First-principles data

Cd₂Zn₂Te₃Se (space group #5)
functional: r²SCAN+rVV10
incompressibility: 50 GPa

MgCuSn (space group #216)
functional: DFT-PBEsol
modulus of rigidity (G): 39 GPa
Young's modulus E: 100 GPa

Sc₃SeS₂ (space group #71)
functional: DFT-r2SCAN
mass per unit volume: 4.14 g/cm³
energy above the convex hull of competing phases: 53 meV per atom
atomization energy per atom: 5.42 eV/atom
total DOS at the Fermi energy: 0.53 per eV per atom

Zn2SnS4 (space group I-42m)
functional: ensemble Monte Carlo (on r²SCAN's valleys corrected by HSE06)
relative decrease in electron velocity between the peak-velocity field and twice that field: 26 %
maximum of the electron velocity–field curve: 1.29 10⁷ cm/s
field strength at which the electron drift velocity rises to 90% of its maximum: 68 kV/cm
MC-simulated electron mobility μn along the applied field: 280 cm²/(V s)
field Ep at the maximum of the electron velocity-field characteristic: 99 kV/cm
average carrier energy for electrons under a 20 kV/cm applied field: 0.047 eV

L21 Co₂ZrSn
functional: phonons alone in PBEsol, with the spins held in order, at 300 K
ρph(300 K): 29.82 μΩ·cm
electron MFP for e-ph scattering ℓe-ph(300 K): 11.9 nm

YZr₂N₃ (space group #139)
functional: DFT-r2SCAN
r2SCAN Fermi-surface spread of the superconducting gap Δk, including any spin-orbit correction: 38 %
clean-limit λL (r2SCAN, SOC-corrected where applicable): 41 nm
ξ0 (clean limit, r2SCAN + any SOC correction): 85 nm
product λ⟨ω²⟩ of EPC constant and mean square phonon frequency in r2SCAN, with any SOC correction: 961 meV²
logarithmic moment ω_log of the Eliashberg spectral function at the r2SCAN level, after any spin-orbit correction: 29.0 meV
Bc(0 K): 73 mT

NbNiSi (space group Pnma), spin-orbit: if heavy
functional: r²SCAN with the coupling to phonons
electronic heat capacity coefficient calculated with r2SCAN, after any correction for spin-orbit interaction: 6.89 mJ/(mol K²)

ZrGe2 (space group Cmcm)
functional: DFT-r2SCAN
mass per unit volume: 7.17 g/cm³
energy above the convex hull of competing phases: -45 meV per atom
atomization energy per atom: 5.10 eV/atom
total DOS at the Fermi energy: 0.26 per eV per atom

Sr₂Al₂SiO₇ (space group #4)
functional: DFT-r2SCAN
r2SCAN-BTE κl ∥ a at 300 K: 3.44 W/m·K
b-axis lattice thermal conductivity at 300 K from the Boltzmann transport equation with r2SCAN: 4.45 W/m·K
lattice thermal conductivity along [001] at 300 K obtained by solving the BTE with r2SCAN force constants: 4.17 W/m·K
Λ50 at 300 K (phonon BTE, r2SCAN): 52.9 nm
average lattice thermal conductivity κL at 300 K without isotope scattering (Boltzmann transport equation, r2SCAN): 4.03 W/m·K
four-phonon contribution to the total scattering rate of heat-carrying phonons at 300 K (BTE, r2SCAN): 7.8 %

TlCu₂Se₃ (space group #12)
functional: DFT-HSE06
cell volume per atom: 24.0 Å³ per atom

Cs₃Mn₃V₄O₁₆ (space group #2)
functional: r²SCAN+U
remark: the magnetic order is undecided
maximum local magnetic moment: 3.36 μB
magnetisation μ0M: 0.32 T
energy change from FM to the most stable non-FM ordering: 0.0 meV per magnetic atom

Ti₄TaAl₃ (space group #123)
functional: DFT-r2SCAN
heat of formation: -0.34 eV/atom